CaAlGeF (P4/nmm) was studied in r2SCAN, where its Al NQCC (absolute value) equals 0.231 MHz, its highest-frequency Al NQR line equals 0.069 MHz, its main component Vzz of the EFG tensor at Ge equals -0.52 ×10²¹ V/m², its Ge quadrupolar asymmetry parameter ηQ equals 0.00, its Ge NQCC (absolute value) equals 2.44 MHz and its highest-frequency Ge NQR line equals 0.407 MHz. HfMoAs4 (Cm, monoclinic) was studied in r2SCAN, where its Mo NQCC (absolute value) equals 4.00 MHz and its highest-frequency Mo NQR line equals 1.11 MHz. MgPtNbO6 (P4_2nm, tetragonal) was studied in r2SCAN, where its Nb NQCC (absolute value) equals 27.7 MHz and its highest-frequency Nb NQR line equals 4.56 MHz. Y4RuGa (C2/c, monoclinic) was studied in r2SCAN, where its Ga NQCC (absolute value) equals 27.8 MHz and its highest-frequency Ga NQR line equals 13.9 MHz. Within r2SCAN, LaScO3 (P63/mmc) is found to have a Sc NQCC (absolute value) of 50.6 MHz and a highest-frequency Sc NQR line of 10.8 MHz. Rb4AuBrCl2 (I4/mmm, tetragonal) was studied in r2SCAN+rVV10, where its Cl NQCC (absolute value) equals 0.107 MHz and its highest-frequency Cl NQR line equals 0.054 MHz. Rb2UBr2Cl4 (C2/m, monoclinic) was studied in r2SCAN+U, where its Br NQCC (absolute value) equals 43.6 MHz, its highest-frequency Br NQR line equals 21.8 MHz, its main component Vzz of the EFG tensor at Cl equals 2.31 ×10²¹ V/m², its Cl quadrupolar asymmetry parameter ηQ equals 0.07, its Cl NQCC (absolute value) equals 4.56 MHz and its highest-frequency Cl NQR line equals 2.28 MHz. InCr(BF4)2 (C2/m) was studied in r2SCAN+U, where its Cr NQCC (absolute value) equals 49.5 MHz, its highest-frequency Cr NQR line equals 24.8 MHz, its main component Vzz of the EFG tensor at B equals -0.27 ×10²¹ V/m², its B quadrupolar asymmetry parameter ηQ equals 0.73, its B NQCC (absolute value) equals 0.269 MHz and its highest-frequency B NQR line equals 0.146 MHz.